First-principles data

amorphous InGaZnO4 of low density (5.24 g/cm³), nearest metal to an H on metal at interstitial H (charge -1) by LAK ΔSCF on r2SCAN geometries (remark: not checked against measurements; a learned potential made the glass; without the cell's charged background, about 0.2 eV higher per unit of positive charge; some sites include a lasting rearrangement of the glass; most sites probably have a lower form) => In 3d XPS binding-energy shift from the element's average in the defect-free film (mean over 10 In-occupied sites) -0.25 eV, minimum In 3d core-level binding-energy shift over 10 In sites (relative to the In mean in the defect-free film) -0.58 eV, In 3d chemical shift with respect to the average In 3d binding energy in the defect-free film, highest of 10 sites where that atom is indium 0.41 eV, In 3d XPS binding energy shift from the indium average of the defect-free film, mean of the 5 sites coordinated to 4 O and 1 H -0.23 eV, In 3d XPS binding energy shift from the indium average of the defect-free film, mean of the 5 sites coordinated to 5 O and 1 H -0.26 eV